free-standing (101) slab of polar orthorhombic (Pca21) HfO2 with 10 cation layers, bulk P ∥ c, clean slab / r2SCAN+rVV10 (remark: not checked against measurements) / energy of the uncleaved crystal above the bulk monoclinic phase (space group P21/c) 44.8 meV per cation
free-standing (001) slab of polar orthorhombic (Pca21) ZrO2 with 6 cation layers, polar axis [001], (1×2) surface cell of 53 Å² with 1 × (OH⁻ adsorbed on the P+ surface, H⁺ on the P− surface) / r2SCAN+rVV10 (remark: not checked against measurements) / energy of the uncleaved crystal above the bulk monoclinic phase (space group P21/c) 34.8 meV per cation
free-standing (110) slab of polar orthorhombic (Pca21) Hf0.5Zr0.5O2 with 3 cation layers, clean slab, c as the polar axis, Hf layers alternating with Zr layers / LDA on r2SCAN+rVV10 geometries (remark: not checked against measurements) / energy of the uncleaved crystal above the bulk monoclinic phase (space group P21/c) 43.9 meV per cation